First-principles data

When Pm-3m LiTl(110) on Ibam Ba2ZnBi2(010) is calculated with r2SCAN+rVV10 with HSE06 band edges (remark: this method failed a lab check: a barrier's change between two metals on one substrate), the electron barrier is 0.15 eV and the hole barrier is -0.12 eV.
When the ZrN(100)/ML MoSi2N4 junction is calculated with r2SCAN+rVV10 with HSE06 band edges (remark: this method failed a lab check: a barrier's change between two contacts, against spectra), the electron barrier is -0.101 eV and the hole barrier is 2.478 eV.